Computed values

B2GP-PLYP-D3(BJ)//ωB97X-D3(BJ) run on gas-phase dissociative ionization e⁻ + ZrCpBr → ZrCp + Br⁺ + 2 e⁻ (remark: not checked against measurements; a ground state's spin is unsure) finished: thermodynamic threshold energy at 0 K = 16.82 eV
PBE0-D3(BJ)/SMD//B3LYP-D4 run on In–N bond scission in InCl2(H2O)-NH2, a molecular model of InN, via acidic hydrolysis with H3O⁺ in water, 3 further explicit waters, etchant at 1 mol/L, hydrolysis (remark: this method missed its lab check; the metal has fewer neighbors than in many solids, so may react far more easily than its film; the metal may hold too few waters; ωB97M-V's barriers on metals are below measured ones) finished: effective activation Gibbs energy at 25 °C (maximum rise above the lowest preceding minimum, reactants included) = 59.1 kJ mol⁻¹, decadic logarithm of the Eyring–Polanyi rate per bond in s⁻¹ at 25 °C with etchant at 1 mol dm⁻³ = 2.4
ωB97X-D3(BJ) run on gaseous NBr3⁻, doublet, anion of: nitrogen tribromide finished: stockholder (Hirshfeld) charge on N = -0.18 e, Hirshfeld q_min(Br) = -0.60 e, highest Hirshfeld charge on any Br atom = -0.11 e, Hirshfeld spin density on N = 0.57, lowest Hirshfeld spin population on a single Br atom = 0.05, highest bromine atomic spin population (Hirshfeld) = 0.33
r²SCAN+rVV10 run on Si(100)-(2×1), with one H on each dimer atom, etch step (*Ge)2(*GeH)SiH + F2(g) → (*Ge)(*GeH)SiHF + *GeF (F2 breaking the Si-Ge back bond; Ge in place of three of the site's Si neighbours), 1.18 nm² cell (remark: not checked against measurements) finished: E(product) − E(separated reactants) = -6.28 eV
r²SCAN run on amorphous indium gallium zinc oxide with an atomic ratio of In:Ga:Zn = 2:1:1, O atom (bonded to 3 In; 3.43 Å from the defect) at an O vacancy holding two H (charge 0; as two H on metals; the missing O was bonded to 2 In and 2 Zn; nearest metals Zn at 2.0 Å, In at 2.1 Å, In at 2.2 Å, Zn at 2.5 Å and Zn at 3.4 Å) (remark: such values missed their lab check; a learned potential made the glass) finished: ¹⁷O quadrupole coupling constant (C_Q) = 4.18 MHz, asymmetry parameter of the nuclear quadrupole interaction = 0.29
LAK ΔSCF on r²SCAN geometries run on amorphous indium gallium zinc oxide with an atomic ratio of In:Ga:Zn = 1:3:2, O atom (neighbours Ga at 1.85 Å (which has 4 O), Ga at 1.87 Å (4 O), In at 2.13 Å (5 O)), defect-free, quenched sample 7 (remark: not checked against measurements; a learned potential made the glass) finished: O 1s chemical shift in binding energy, referenced to the average of all O sites in the defect-free film = 0.36 eV
r²SCAN-D4//ωB97X-D3(BJ) run on gaseous SiMe(NC4H8), name: methyl(pyrrolidino)silicon (remark: not checked against measurements; more diffuse functions might bind the anion more; the ion is at best metastable) finished: AEA = 0.07 eV, vertical detachment energy of the anion = 0.39 eV
ωB97M-V//ωB97X-D3(BJ) run on gas-phase dissociation Si(CH2tBu)(OMe)3⁺ → Si(OMe)3 + CH2tBu⁺ (rearranged) (remark: not checked against measurements) finished: dissociation energy at 0 K = 1.63 eV
TASK run on V_O near the HfSiO4/Si(001) interface, 5.7 Å into the amorphous HfSiO4 from interface 2, the lower (001) face of Si against HfSiO4, at a site bonded to 2 Si (remark: one site in one model; a metastable level in HSE06; not converged with the cell's size; a lower structure may be missing; the same calculation in HSE06 missed its lab check) finished: trap energy ET − EV for the +2/+1 transition, referenced to the Si valence band = 0.29 eV
GGA-PBEsol run on Ce-doped t-Hf0.5Zr0.5O2 (P42/nmc, 12.5% Ce on cation sites), stress-free, one quasi-random Hf14Zr14Ce4O64 cell finished: smallest pseudocubic lattice constant = 5.100 angstrom, middle pseudocubic lattice parameter = 5.105 angstrom, pseudocubic long-axis length = 5.197 angstrom
r²SCAN+rVV10 run on bare Ru(0001) surface, butyl(dimethylamino)dimethylsilane adsorbed, 1.01 nm² cell (remark: crowded by its periodic images) finished: E_ads of the molecule (negative = bound) = -1.82 eV
HSE06-D3(BJ)//r²SCAN+rVV10 run on methylated a-SiO2 representing SiOCH, with surface densities of 2.8 nm⁻² for Si-CH3 and 1.4 nm⁻² for OH, reaction O-H* + GeH4 → O-GeH3* + H2, 1.45 nm² cell (remark: not checked against measurements; one patch of a glass that a learned potential made; the slab may have a lower form) finished: energy of the adsorbed products relative to the separated reactants = -0.36 eV, reaction energy from the separated reactants to the separated products = -0.28 eV, byproduct desorption energy, E_des = 0.08 eV